Simulation summary

Calculations on NbVSSe₃ (#156) with LDA (VWN) yield an average DOS within approximately ±0.2 eV of the Fermi level of 0.706 states/eV per atom and a max. atomic spin moment ms of 0.003 Bohr magnetons.
With SevenNet-0+D3(BJ) (machine-learned potential), we obtain for Ga₄GeSb₂Te (#42) (Fmm2 configuration) a G_Hill of 13.44 GPa, a Young's modulus (Voigt–Reuss–Hill average) of 36.37 GPa, a maximum zone-centre phonon frequency ω_max of the modelled cell of 230.3 1/cm, a configurational energy (I4̄2m ordering taken as zero) of 4.631 meV/atom, a Hill-averaged Poisson ratio of 0.353 and a polycrystalline P-wave velocity of 3.313 km/s.
With HSE06, we obtain for CsRbLi2Te2 (P4mm) a calculated Eg (direct) of 3.071 eV.
With r2SCAN, we obtain for Zr₄N (#221) a ΔEf of -0.81 eV atom⁻¹.